When solid-phase BBr3 (molecular crystal, SG P63/m, 2 f.u./primitive cell) is calculated with rev-vdW-DF2 (remark: this method missed its lab check on differences between like compounds; this functional's sublimation energies depend on the pseudopotentials), the static-lattice sublimation energy is 52.1 kJ/mol, the heat of sublimation at 298 K is 47.2 kJ/mol, the rigid-molecule static sublimation energy (in-crystal molecular geometry) is 52.1 kJ/mol and the ΔE_intra (crystal conformation → relaxed gas-phase conformation) is 0.0 kJ/mol. When the reaction Si-O + H2S → Si-SH + H-O of one molecule with one Si-O bond in Si27C18O45H54 model of organosilicate glass (SiCOH) with a methyl-to-silicon ratio of 2:3 (one representative site, d(Si–O) = 1.62 Å, ∠Si–O–Si = 139°, attacked Si bound to 4 O, leaving O to 2 Si) is calculated with transition-state theory on r²SCAN+rVV10 (remark: not checked against measurements; the glass is a bond-switching model; rough, as the saddle's unstable mode wasn't resolved; no tunnelling or back reaction), the log₁₀(k_0/s⁻¹) at 25 °C, with the zero-point term absorbed into the prefactor k_0 is 11.3, the log10 of the reaction rate constant k in s⁻¹ at 400 °C, starting from the molecular precursor state beside the bond is -5.3, the lg r at 400 °C (reaction frequency r per bond in s⁻¹, gas uptake equilibrated at 1 bar) is -9.5, the log₁₀(k_0/s⁻¹) at 400 °C, with the zero-point term absorbed into the prefactor k_0 is 11.1, the log10 of the reaction rate constant k in s⁻¹ at 900 °C, starting from the molecular precursor state beside the bond is 1.6 and the lg r at 900 °C (reaction frequency r per bond in s⁻¹, gas uptake equilibrated at 1 bar) is -3.3. When an In atom (neighbours O at 2.11, 2.12, 2.17, 2.18 and 2.22 Å; nearest metal Ga at 3.00 Å; 2.24 Å from the defect) at an O vacancy (charge +1; the missing O was bonded to 4 In; nearest metals In at 2.1 Å, In at 2.2 Å, In at 2.6 Å, In at 2.6 Å and In at 3.7 Å) in a-In–Ga–Zn–O with cation ratio In:Ga:Zn = 3:1:1 is calculated with LAK on r²SCAN geometries (remark: not checked against measurements; a learned potential made the glass; the structure isn't a minimum in HSE06; it may ionize in a larger cell; the isotropic part lacks core polarization; this form is never the stable one in HSE06), the isotropic ¹¹⁵In HFCC is 748 MHz, the smallest-magnitude principal value of the ¹¹⁵In hyperfine tensor is 721 MHz, the ¹¹⁵In hyperfine interaction along the principal axis of second-strongest coupling is 722 MHz and the principal hyperfine parameter A_ii of ¹¹⁵In (largest in magnitude) is 801 MHz. We ran B3LYP-D4/C-PCM with no outer waters on Ga(C4H5NO4)(H2O)3⁺ (aq) (octahedral, singlet, ligand bound by 1 amine N and 2 carboxyl O; ligand, in any protonation state: iminodiacetate) and found that its largest harmonic vibrational wave number ν̃ is 3793 cm^-1. We ran DD-r²SCAN on vanadium (V, which isn't a vacancy) on Hf's site in monoclinic HfO2 (space group P21/c) (net spin 1 μB at charge 0 and 2 μB at charge -1) (remark: such values missed their lab check) and found that its relaxation energy in charge state 0, from the equilibrium geometry of charge state -1 is 1.09 eV, its Huang-Rhys parameter for charge state 0, from the relaxed geometry of charge state -1 is 23, its energy of the effective phonon mode at charge 0, 1D configuration coordinate for the 0/-1 transition is 42 meV, its relaxation energy in charge state -1, from the equilibrium geometry of charge state 0 is 1.25 eV, its Huang-Rhys parameter for charge state -1, from the relaxed geometry of charge state 0 is 27 and its energy of the effective phonon mode at charge -1, 1D configuration coordinate for the 0/-1 transition is 41 meV. We ran r²SCAN ΔSCF on r²SCAN+rVV10 geometries on a Si atom (in Cl5Si2; bonded to 2 Cl and Si, and to Si of the surface) of reacted Si2Cl6 (split into Cl5Si2 (on Si) and Cl (on Si)) on bare Si(100), with buckled dimers (p(2×2)) (coverage 0.85 per nm²) (remark: not checked against measurements; other products may be lower) and found that its BE(Si 2p3/2) − BE(Si 2p3/2, Si bonded to 3 Cl and Si in Si2Cl6 gas) is -2.45 eV, its initial-state Si 2p3/2 binding energy shift with respect to Si bound to 3 Cl and another Si in gaseous Si2Cl6 is -0.53 eV and its Si 2p3/2 BE shift due to final-state effects (ref. Si bound to 3 Cl and Si in Si2Cl6 vapour) is -1.92 eV. When one CO molecule in amorphous organosilica (SiCOH) with a quarter of its siloxane linkages replaced by Si-CH2-Si (represented by Si32C16O48H32) is calculated with transition-state theory on r²SCAN on r²SCAN+rVV10 geometries (remark: not checked against measurements; the glass is a bond-switching model; uncertain by an order of magnitude or more; a real film may be far more permeable; in some cells the top is approximate, as no saddle converged), the dilute-gas permeability at 25 °C (log10 of the value in mol/(m s Pa), median of 5 cells) is -28.2, the dilute-gas permeability at 200 °C (log10 of the value in mol/(m s Pa), median of 5 cells) is -23.3 and the dilute-gas permeability at 400 °C (log10 of the value in mol/(m s Pa), median of 5 cells) is -20.7. When gaseous Ru(cyclo[C(CH(CH3)2)CHCHC(CH2)CHCH])(chd) (chd: 1,3-cyclohexadiene) is calculated with ωB97M-V//ωB97X-D3(BJ), the lowest-energy spin multiplicity is 2. We ran RPBE-D3//r²SCAN+rVV10 on Pt(PF3)4 adsorbed on hydroxylated α-Al2O3(0001), with 15.3 bridging OH per nm² (coverage 0.73 per nm², intact) (remark: not checked against measurements) and found that its adsorption energy, negative when adsorption is favourable is -0.70 eV. When the reaction Al(hfac)* + F* + Hhfac(g) → Al(hfac)2* + HF(g) at a top Al atom (originally bonded to 5 F) on α-AlF3(01-12) at its fivefold site (1.92 nm² cell) is calculated with rev-vdW-DF2//r²SCAN+rVV10 (remark: not checked against measurements; a state may be metastable), the energy change on ligand uptake is 1.22 eV. We ran transition-state theory on ωB97M-V//r²SCAN+rVV10 on the reaction [C4H11O3Si]* + Ru(tmm)(CO)3 → [C4H11O3Si]Ru(tmm)(CO)2* + CO (Ru(tmm)(CO)3 = tricarbonyl(trimethylenemethane)ruthenium) at a full inhibitor layer of butyltrihydroxysilane (bound by Si(nBu)(OH)3 + NH2* → SiC4H11O3* + NH3; 3.4 per nm²) on amorphous Si3N4 with surface densities of 4.3 NH2 and 4.3 NH per nm² (at a gas pressure of 10 Pa, in a 1.16 nm² simulation cell) (remark: not checked against measurements; its edge-sharing tetrahedra may be unusually reactive; one patch of a glass that a learned potential made; the slab has a lower form; with estimated vibrations) and found that its log10(net TOF / s⁻¹) at 150 °C, without competing reactions is -17.7, its log10(net TOF / s⁻¹) at 250 °C, without competing reactions is -14.4 and its log10(net TOF / s⁻¹) at 350 °C, without competing reactions is -12.1. We ran PBEsol ΔSCF on r²SCAN+rVV10 geometries on a Hf atom (in Cl3Hf; bonded to 3 Cl, and to Si of the surface) of the adsorbed product of the step Si-H* + HfCl4 → Si-HfCl3* + HCl on 4H-SiC(0001) with a full monolayer of hydrogen atop the surface silicon atoms (adsorbate coverage of 1.02 per nm²) (remark: its lab check passed, but had no case like this; its calibration, in a metal, may not carry over; the product may have lower forms; less sure for a transition metal in a compound) and found that its hafnium 4f7/2 ionisation energy referred to the adsorbate-free surface's vacuum level after calibration against a single measured line is 21.95 eV.